First-principles data

compound & system & functional & remark & result \\
\hline
Al(Me-amd)(CH3) adsorbed on Al-terminated RuAl(100) & Me-amd: N,N'-dimethylacetamidinate & r2SCAN+rVV10//rev-vdW-DF2 & the same calculation in rev-vdW-DF2 missed its lab check & E_form using solid Al and CH4, NH3 and H2 gases as references 3.60 eV \\
Ru(OH) adsorbate on Ru(0001) & - & rev-vdW-DF2 & this method missed its lab check & formation energy referenced to solid Ru and gas-phase H2O and H2 0.50 eV \\
Al(CH3CH(CH2)CH3)3F on Al-terminated Al3Ti(110) & - & r2SCAN+rVV10//rev-vdW-DF2 & the same calculation in rev-vdW-DF2 missed its lab check & E_form using solid Al and CH4, HF and H2 gases as references 5.50 eV \\
molecular N2 at an interstitial site in a-In-Zn-O (In:Zn atomic ratio 1:1) & at a site beside a void where it rests at charge 0 as an N2 molecule, with N bonded to In at 2.34 Å, and N bonded to In at 2.52 Å, Fermi level at the conduction band minimum, against N2 gas & DD-PBE0 & a learned potential made the glass; not checked against measurements; without dispersion; one site in one model & defect formation energy, q = 0 1.93 eV \\
Ta((CH3)3CN) adsorbed on N-terminated ε-TaN(10-11) & - & optB88-vdW//rev-vdW-DF2 & the same calculation in rev-vdW-DF2 missed its lab check & E_form using solid Ta and CH4, NH3 and H2 gases as references 1.68 eV \\
COOH adsorbed on Al/Rh-terminated RhAl(110) & - & optB88-vdW//rev-vdW-DF2 & the same calculation in rev-vdW-DF2 missed its lab check & reaction energy to form it from the gases H2O, CH4 and H2 0.99 eV \\
SiFN(CH3)2/TiSi2(021) adsorption system (C49 phase, Si outermost layer, axes ordered a < c < b) & - & optB88-vdW//rev-vdW-DF2 & the same calculation in rev-vdW-DF2 missed its lab check & E_f vs. CH4(g), NH3(g), SiH4(g), HF(g) and H2(g) -0.73 eV \\
self-trapped holes (a peroxide at charge +2) in amorphous In-Zn oxide (In:Zn = 1:3) & on atoms within a few Å of an O site at the top of the valence band, originally bonded to Zn at 1.96 Å, Zn at 2.03 Å, In at 2.17 Å, In at 2.18 Å, Fermi level at the conduction band minimum, against the perfect film & DD-PBE0 & a learned potential made the glass; not checked against measurements, and a related check on crystals missed; a single hole may be bound too weakly; one site in one model; a lower form of another sort isn't counted & defect formation energy, q = +1 1.96 eV \\